{"compound": "tetragonal BaPt5Si", "space_group": "P4/mmm", "method": "DFT-LDA", "R(58.4 nm) from TDDFT [%]": 15.8, "R(30.4 nm) from TDDFT [%]": 1.91, "absorption length at 58.4 nm (TDDFT) [nm]": 5.9, "absorption length at 30.4 nm (TDDFT) [nm]": 12.5}
{"compound": "tetragonal KLiAl2S4", "space_group": "I-4", "method": "DFT (r2SCAN)", "R(58.4 nm) from TDDFT [%]": 5.0, "R(30.4 nm) from TDDFT [%]": 0.28, "absorption length at 58.4 nm (TDDFT) [nm]": 19.9, "absorption length at 30.4 nm (TDDFT) [nm]": 149.2, "ratio of the absorption depth at 30.4 nm to that at 58.4 nm": 7.5}